Simulation summary

crystal; space group; theory; result
InTe; P6₃/mmc; r²SCAN+rVV10; "field gradient Vzz (In) -11.8 ×10²¹ V/m²; field gradient's asymmetry (In) 0.00; quadrupole coupling size (In) 220 MHz; highest NQR line (In) 36.6 MHz; field gradient Vzz (Te) -11.4 ×10²¹ V/m²; field gradient's asymmetry (Te) 0.00"
SrNb₅O₈; P4/m; r²SCAN; "field gradient Vzz (Sr) 1.89 ×10²¹ V/m²; field gradient's asymmetry (Sr) 0.00; quadrupole coupling size (Sr) 13.9 MHz; highest NQR line (Sr) 2.32 MHz"
ZrPt₂Cu; Pmmn; r²SCAN; "field gradient Vzz (Zr) 4.05 ×10²¹ V/m²; field gradient's asymmetry (Zr) 0.21; quadrupole coupling size (Zr) 17.3 MHz; highest NQR line (Zr) 5.13 MHz; field gradient Vzz (Cu) 4.23 ×10²¹ V/m²; field gradient's asymmetry (Cu) 0.07"
Hf₃Ru₃Ge₂Si; P6̄2m; r²SCAN; "field gradient Vzz (Si) -1.88 ×10²¹ V/m²; field gradient's asymmetry (Si) 0.00"
Li₃TlIn₂O₆; C2/m; r²SCAN; "field gradient Vzz (Tl) 8.68 ×10²¹ V/m²; field gradient's asymmetry (Tl) 0.09; field gradient Vzz (In) 2.34 ×10²¹ V/m²; field gradient's asymmetry (In) 0.06; quadrupole coupling size (In) 43.7 MHz; highest NQR line (In) 7.28 MHz"
TmFe₄Si₂; Pnnm; r²SCAN; "field gradient Vzz (Si) 1.18 ×10²¹ V/m²; field gradient's asymmetry (Si) 0.49"
Sr₂Au₄InSi₃; P4̄m2; r²SCAN; "field gradient Vzz (Sr) 2.46 ×10²¹ V/m²; field gradient's asymmetry (Sr) 0.45; quadrupole coupling size (Sr) 18.2 MHz; highest NQR line (Sr) 2.98 MHz; field gradient Vzz (In) -9.63 ×10²¹ V/m²; field gradient's asymmetry (In) 0.00"
C₁₉H₁₅NO₄; P1̄; r²SCAN+rVV10; "field gradient Vzz (N) -8.15 ×10²¹ V/m²; field gradient's asymmetry (N) 0.14; quadrupole coupling size (N) 4.03 MHz; highest NQR line (N) 3.17 MHz"
CsCuScCl5; C2/c; r²SCAN+rVV10; "field gradient Vzz (Cs) 8.29 ×10²¹ V/m²; field gradient's asymmetry (Cs) 0.39; quadrupole coupling size (Cs) 0.688 MHz; highest NQR line (Cs) 0.145 MHz; field gradient Vzz (Cu) -1.04 ×10²¹ V/m²; field gradient's asymmetry (Cu) 0.23"
BiZnIn₂O₆; R3; r²SCAN; "field gradient Vzz (Bi) 11.7 ×10²¹ V/m²; field gradient's asymmetry (Bi) 0.01; quadrupole coupling size (Bi) 120 MHz; highest NQR line (Bi) 19.9 MHz; field gradient Vzz (Zn) 2.50 ×10²¹ V/m²; field gradient's asymmetry (Zn) 0.02"
K₃CeBi₂Se₆; C2/m; r²SCAN+rVV10; "field gradient Vzz (Bi) -2.51 ×10²¹ V/m²; field gradient's asymmetry (Bi) 0.02; quadrupole coupling size (Bi) 25.7 MHz; highest NQR line (Bi) 4.28 MHz"
BiMnS₂Cl; Pnma; r²SCAN; "field gradient Vzz (Bi) -29.1 ×10²¹ V/m²; field gradient's asymmetry (Bi) 0.21; quadrupole coupling size (Bi) 297 MHz; highest NQR line (Bi) 49.4 MHz; field gradient Vzz (Mn) -3.05 ×10²¹ V/m²; field gradient's asymmetry (Mn) 0.51"
CsRb₂GdF₆; C2/m; r²SCAN; "field gradient Vzz (Cs) -7.50 ×10²¹ V/m²; field gradient's asymmetry (Cs) 0.08; quadrupole coupling size (Cs) 0.622 MHz; highest NQR line (Cs) 0.133 MHz; field gradient Vzz (Rb) -3.83 ×10²¹ V/m²; field gradient's asymmetry (Rb) 0.88"
Ca2Pt6GeAs; Pmmn; r²SCAN; "field gradient Vzz (Ca) 0.59 ×10²¹ V/m²; field gradient's asymmetry (Ca) 0.69; quadrupole coupling size (Ca) 0.585 MHz; highest NQR line (Ca) 0.119 MHz; field gradient Vzz (Ge) -7.57 ×10²¹ V/m²; field gradient's asymmetry (Ge) 0.09"
C₆H₁₄Cl₂MnN₂O₄; P2₁; r²SCAN+rVV10; "field gradient Vzz (Mn) -1.40 ×10²¹ V/m²; field gradient's asymmetry (Mn) 0.98; quadrupole coupling size (Mn) 11.1 MHz; highest NQR line (Mn) 2.96 MHz"
Cu₂SiSeS₂; Imm2; r²SCAN; "field gradient Vzz (Se) -27.7 ×10²¹ V/m²; field gradient's asymmetry (Se) 0.63; field gradient Vzz (S) 10.1 ×10²¹ V/m²; field gradient's asymmetry (S) 0.10; quadrupole coupling size (S) 17.0 MHz; highest NQR line (S) 8.49 MHz"